Computed values

Formula  Case  Theory  Remark  Result
amorphous In-Ga-Zn oxide (In:Ga:Zn = 2:1:1)  O atom (bonded to 2 In, 1 Ga and 1 Zn; 2.99 Å from the defect) at interstitial H (charge +1; as a hydroxyl; nearest metals Ga at 2.5 Å, Zn at 2.6 Å, In at 2.7 Å, Zn at 2.8 Å and In at 3.0 Å)  LAK on r²SCAN geometries  such values missed their lab check; a learned potential made the glass; includes a lasting rearrangement of the glass  ¹⁷O quadrupolar coupling constant C_Q 2.15 MHz
amorphous InGaZnO4 of low density (5.53 g/cm³)  O atom (bonded to 2 In, 1 Ga and 1 Zn; 3.45 Å from the defect) at an O vacancy (charge +2; the missing O was bonded to 1 In, 2 Ga and 1 Zn; nearest metals Ga at 2.1 Å, Ga at 2.2 Å, In at 2.5 Å, Zn at 2.8 Å and Ga at 3.7 Å)  LAK on r²SCAN geometries  such values missed their lab check; a learned potential made the glass  ¹⁷O quadrupolar coupling constant C_Q 4.38 MHz
amorphous In-Ga-Zn oxide (In:Ga:Zn = 10:1:1)  O atom (bonded to 4 In; 3.14 Å from the defect) at an O vacancy (charge +2; the missing O was bonded to 4 In; nearest metals In at 2.3 Å, In at 2.4 Å, In at 2.4 Å, In at 2.8 Å and In at 3.4 Å)  LAK on r²SCAN geometries  such values missed their lab check; a learned potential made the glass  ¹⁷O quadrupolar coupling constant C_Q -1.88 MHz
non-crystalline In–Ga–Zn oxide with [In]:[Ga]:[Zn] = 2:3:1  O atom (bonded to 2 In, 1 Ga and 1 Zn; 3.19 Å from the defect) at an O vacancy holding one H (charge +1; as H on metal; the missing O was bonded to 1 In and 2 Ga; nearest metals Ga at 2.0 Å, In at 2.0 Å, Ga at 2.4 Å, Ga at 3.5 Å and Zn at 3.5 Å)  HSE06 on r²SCAN geometries  such values missed their lab check; a learned potential made the glass  ¹⁷O quadrupolar coupling constant C_Q -3.01 MHz
non-crystalline In–Ga–Zn oxide with [In]:[Ga]:[Zn] = 1:1:2  O atom (bonded to 2 In and 1 Zn; to 2 In and 2 Zn without the defect; 3.03 Å from the defect) at interstitial H (charge -1; as a hydroxyl; nearest metals In at 2.5 Å, In at 2.6 Å, In at 2.8 Å, Zn at 2.8 Å and Ga at 3.0 Å)  LAK on r²SCAN geometries  such values missed their lab check; a learned potential made the glass; metals trap two of the electrons, and in HSE06 such forms are almost never as stable as charge +1; includes a lasting rearrangement of the glass; the sign means little, as η is near 1  ¹⁷O quadrupolar coupling constant C_Q -1.87 MHz
amorphous In-Ga oxide (In:Ga = 2:1)  O atom (bonded to 1 In and 2 Ga at 1.91 to 2.16 Å), defect-free, quenched sample 2  r2SCAN  such values missed their lab check; a learned potential made the glass  ¹⁷O quadrupolar coupling constant C_Q 3.92 MHz; electric field gradient asymmetry parameter 0.58
amorphous indium-zinc oxide (2:1 In:Zn)  O atom (bonded to 4 In at 2.13 to 2.38 Å), quenched structure 2, no defects  HSE06 on r²SCAN geometries  such values missed their lab check; a learned potential made the glass  ¹⁷O quadrupolar coupling constant C_Q 1.89 MHz
non-crystalline In–Ga–Zn oxide with [In]:[Ga]:[Zn] = 1:1:4  O atom (bonded to 3 In and 1 Zn; 3.26 Å from the defect) at interstitial H (charge -1; as a hydroxyl; nearest metals In at 2.5 Å, Zn at 2.7 Å, Zn at 2.7 Å, Zn at 2.7 Å and Zn at 2.7 Å)  HSE06 on r²SCAN geometries  such values missed their lab check; a learned potential made the glass; metals trap two of the electrons, and in HSE06 such forms are almost never as stable as charge +1; includes a lasting rearrangement of the glass  ¹⁷O quadrupolar coupling constant C_Q -1.75 MHz
amorphous indium-zinc oxide (5:1 In:Zn)  O atom (bonded to 3 In and 1 Zn at 1.96 to 2.42 Å), quenched structure 1, no defects  r2SCAN  such values missed their lab check; a learned potential made the glass  ¹⁷O quadrupolar coupling constant C_Q 3.09 MHz; electric field gradient asymmetry parameter 0.74
non-crystalline In–Ga–Zn oxide with [In]:[Ga]:[Zn] = 4:1:1  O atom (bonded to 3 In and 1 Zn at 2.06 to 2.34 Å), quenched structure 3, no defects  LAK on r²SCAN geometries  such values missed their lab check; a learned potential made the glass; the sign means little, as η is near 1  ¹⁷O quadrupolar coupling constant C_Q 1.98 MHz
amorphous In-Ga-Zn oxide (In:Ga:Zn = 2:2:1)  O atom (bonded to 1 In and 2 Ga at 1.90 to 2.06 Å), defect-free, quenched sample 3  HSE06 on r²SCAN geometries  such values missed their lab check; a learned potential made the glass  ¹⁷O quadrupolar coupling constant C_Q 5.85 MHz
amorphous In-Ga-Zn oxide (In:Ga:Zn = 3:2:1)  O atom (neighbours Zn at 1.95 Å (which has 5 O), In at 2.02 Å (5 O), In at 2.34 Å (6 O); 1.89 Å from the defect) at an O vacancy (charge +2; the missing O was bonded to 3 In and 1 Ga; nearest metals In at 2.1 Å, In at 2.5 Å, In at 2.5 Å, Ga at 2.8 Å and Ga at 3.7 Å)  r2SCAN  such values missed their lab check; a learned potential made the glass  ¹⁷O quadrupolar coupling constant C_Q 5.48 MHz; electric field gradient asymmetry parameter 0.20
non-crystalline In–Ga–Zn oxide with [In]:[Ga]:[Zn] = 4:2:3  O atom (bonded to 2 In and 1 Zn; 2.83 Å from the defect) at an O vacancy holding one H (charge -1; as H on metal; the missing O was bonded to 2 In and 2 Zn; nearest metals Zn at 1.8 Å, Zn at 1.9 Å, In at 2.1 Å, In at 2.5 Å and Zn at 3.6 Å)  HSE06 on r²SCAN geometries  such values missed their lab check; a learned potential made the glass; it may ionize in a larger cell; metals trap two of the electrons, and in HSE06 such forms are almost never as stable as charge +1  ¹⁷O quadrupolar coupling constant C_Q -5.38 MHz
amorphous indium-gallium oxide (3:1 In:Ga)  O atom (bonded to 3 In at 2.10 to 2.16 Å), quenched structure 1, no defects  r²SCAN with semicore states  such values missed their lab check; a learned potential made the glass  ¹⁷O quadrupolar coupling constant C_Q 5.17 MHz
amorphous indium-gallium oxide (1:1 In:Ga)  O atom (bonded to 1 In and 2 Ga; 3.56 Å from the defect) at interstitial H (charge -1; as H on metal; nearest metals Ga at 1.7 Å, In at 2.0 Å, In at 2.7 Å, Ga at 3.0 Å and In at 3.6 Å)  LAK on r²SCAN geometries  such values missed their lab check; a learned potential made the glass; usually not the lowest form at this charge  ¹⁷O quadrupolar coupling constant C_Q 5.11 MHz
amorphous In-Ga-Zn oxide (In:Ga:Zn = 3:1:2)  O atom (bonded to 1 In and 2 Zn at 1.87 to 2.00 Å), defect-free, quenched sample 5  LAK on r²SCAN geometries  such values missed their lab check; a learned potential made the glass  ¹⁷O quadrupolar coupling constant C_Q 3.58 MHz